{"compound": "gaseous Zr(NH2)⁺", "system": "triplet, cation of: amidozirconium", "method": "ωB97X-D3(BJ)", "energy of zero-point vibrations [eV]": 0.642}
{"compound": "gaseous Au(PH3)⁺", "system": "singlet, cation of: (phosphine)gold", "method": "ωB97X-D3(BJ)", "energy of zero-point vibrations [eV]": 0.768, "minimum harmonic frequency ω_min [1/cm]": 356, "highest normal-mode frequency (harmonic) [1/cm]": 2573}
{"compound": "gaseous RuOBr2", "system": "name: dibromooxoruthenium", "method": "ωB97X-D3(BJ)", "remark": "a ground state's spin is unsure", "energy of zero-point vibrations [eV]": 0.130}
{"compound": "gaseous SH(NEt2)", "system": "name: (diethylamido)hydridosulfur", "method": "ωB97X-D3(BJ)", "energy of zero-point vibrations [eV]": 4.070}
{"compound": "gaseous ZnMe(vinyl)⁺", "system": "doublet, cation of: methyl(vinyl)zinc", "method": "ωB97X-D3(BJ)", "energy of zero-point vibrations [eV]": 2.033}
{"compound": "gaseous AlMe(PH3)⁻", "system": "doublet, anion of: methyl(phosphine)aluminium", "method": "ωB97X-D3(BJ)", "remark": "more diffuse functions might bind the anion more; the ion is at best metastable", "energy of zero-point vibrations [eV]": 1.612}
{"compound": "gaseous TeH⁺", "system": "triplet, cation of: tellurium monohydride", "method": "ωB97X-D3(BJ)", "energy of zero-point vibrations [eV]": 0.135, "harmonic vibrational frequency [1/cm]": 2180}
{"compound": "gaseous CF3CF=CH2⁻", "system": "doublet, anion of: 2,3,3,3-tetrafluoropropene", "method": "ωB97X-D3(BJ)", "remark": "the ion is at best metastable", "energy of zero-point vibrations [eV]": 1.213}
{"compound": "gaseous SiMe3(dmae)", "system": "name: (2-dimethylaminoethoxy)trimethylsilane", "method": "ωB97X-D3(BJ)", "energy of zero-point vibrations [eV]": 7.010}
{"compound": "gaseous IrH(PF3)3⁺", "system": "doublet, cation of: hydridotris(trifluorophosphine)iridium", "method": "ωB97X-D3(BJ)", "energy of zero-point vibrations [eV]": 1.140}
{"compound": "gaseous SnH2Br⁻", "system": "singlet, anion of: bromodihydridotin", "method": "ωB97X-D3(BJ)", "energy of zero-point vibrations [eV]": 0.329}
{"compound": "gaseous HfH2F", "system": "name: fluorodihydridohafnium", "method": "ωB97X-D3(BJ)", "remark": "a structure keeps a stray imaginary mode", "energy of zero-point vibrations [eV]": 0.305}
{"compound": "gaseous AuF⁻", "system": "doublet, anion of: gold monofluoride", "method": "ωB97X-D3(BJ)", "energy of zero-point vibrations [eV]": 0.023, "harmonic vibrational frequency [1/cm]": 372}
{"compound": "gaseous Ir(C2H4)2⁺", "system": "singlet, cation of: bis(ethylene)iridium", "method": "ωB97X-D3(BJ)", "remark": "a ground state's spin is unsure; the ion may have a lower form", "energy of zero-point vibrations [eV]": 2.987}
{"compound": "gaseous InCl2(NEt2)", "system": "name: dichloro(diethylamido)indium", "method": "ωB97X-D3(BJ)", "energy of zero-point vibrations [eV]": 3.859}
{"compound": "gaseous Mo(CO)3", "system": "name: tricarbonylmolybdenum", "method": "ωB97X-D3(BJ)", "energy of zero-point vibrations [eV]": 0.692, "minimum harmonic frequency ω_min [1/cm]": 93, "highest normal-mode frequency (harmonic) [1/cm]": 2104}